Simulation summary

compound & space group & case & functional & average volume per atom [Å3/atom] \\
\hline
PbHgSSe & R3m & at 4 GPa & GGA-PBEsol & 22.9 \\
AuCu2 & P-3m1 & -2% uniaxial strain along [0001] & PET-OMAD-S (machine-learned potential) & 13.5 \\